DFT results

According to r2SCAN+DMFT at 600 K with no U on the anions, Al2Ti7O15 [No. 12] has a ratio of DMFT to DFT optical spectral weight up to 0.5 eV of 59 %, a T_vis of a 10 nm metal film from DMFT of 91 %, a flat-surface solar absorptivity calculated by DMFT of 80.5 %, an α(5000 nm) from DMFT of 14.7 per μm, a DMFT-calculated reflectivity R at λ = 5000 nm of 66 % and a paramagnetic gap from the DMFT optics calculation of 0.0 eV.
At the r2SCAN+DMFT at 600 K with no U on the anions level, ZrMoN [No. 129] shows a ratio of DMFT to DFT optical spectral weight up to 0.5 eV of 97 %, a visible light transmittance of a 10 nm film (DMFT) of 29.4 %, a DMFT-calculated solar-weighted absorptance of the optically smooth metal of 47 %, an α(633 nm) from DMFT of 42.7 per μm, a DMFT-calculated reflectivity R at λ = 633 nm of 43 % and a paramagnetic gap from the DMFT optics calculation of 0.0 eV.
According to r2SCAN+DMFT at 600 K with no U on the anions, Ti7WN8 [Fm-3m] has a ratio of DMFT to DFT optical spectral weight up to 0.5 eV of 86 %, a T_vis of a 10 nm metal film from DMFT of 58 %, a flat-surface solar absorptivity calculated by DMFT of 23.1 %, an α(5000 nm) from DMFT of 59.8 per μm, a DMFT-calculated reflectivity R at λ = 5000 nm of 94 % and a paramagnetic gap from the DMFT optics calculation of 0.0 eV.
At the r2SCAN+DMFT at 600 K with no U on the anions level, Ti3NbIn2N2 [No. 156] shows a ratio of DMFT to DFT optical spectral weight up to 0.5 eV of 98 %, a T_vis of a 10 nm metal film from DMFT of 25 %, a flat-surface solar absorptivity calculated by DMFT of 44.8 %, an α(5000 nm) from DMFT of 31.0 per μm, a DMFT-calculated reflectivity R at λ = 5000 nm of 87 % and a paramagnetic gap from the DMFT optics calculation of 0.0 eV.
At the r2SCAN+DMFT at 600 K with no U on the anions level, Li5MoO5 [No. 12] shows a ratio of DMFT to DFT optical spectral weight up to 0.5 eV of 78 %, a visible light transmittance of a 10 nm film (DMFT) of 95.4 %, a DMFT-calculated solar-weighted absorptance of the optically smooth metal of 78 %, an α(633 nm) from DMFT of 1.5 per μm, a DMFT-calculated reflectivity R at λ = 633 nm of 9 % and a paramagnetic gap from the DMFT optics calculation of 0.0 eV.
At the r2SCAN+DMFT at 600 K with no U on the anions level, Ti4GeN3 [No. 194] shows a ratio of DMFT to DFT optical spectral weight up to 0.5 eV of 96 %, a T_vis of a 10 nm metal film from DMFT of 31 %, a flat-surface solar absorptivity calculated by DMFT of 34.8 %, an α(5000 nm) from DMFT of 39.8 per μm, a DMFT-calculated reflectivity R at λ = 5000 nm of 92 % and a paramagnetic gap from the DMFT optics calculation of 0.0 eV.
According to r2SCAN+DMFT at 600 K with no U on the anions, Ti6O2N [P-31m] has a ratio of DMFT to DFT optical spectral weight up to 0.5 eV of 93 %, a T_vis of a 10 nm metal film from DMFT of 23 %, a flat-surface solar absorptivity calculated by DMFT of 46 %, an α(5000 nm) from DMFT of 25.4 per μm, a DMFT-calculated reflectivity R at λ = 5000 nm of 85 % and a paramagnetic gap from the DMFT optics calculation of 0.0 eV.
According to r2SCAN+DMFT at 600 K with no U on the anions, K2NiF4-type Ba2RuO4 [I4/mmm] has a ratio of DMFT to DFT optical spectral weight up to 0.5 eV of 76 %, a visible light transmittance of a 10 nm film (DMFT) of 69.7 %, a DMFT-calculated solar-weighted absorptance of the optically smooth metal of 73 %, an α(633 nm) from DMFT of 11.9 per μm, a DMFT-calculated reflectivity R at λ = 633 nm of 20 % and a paramagnetic gap from the DMFT optics calculation of 0.0 eV.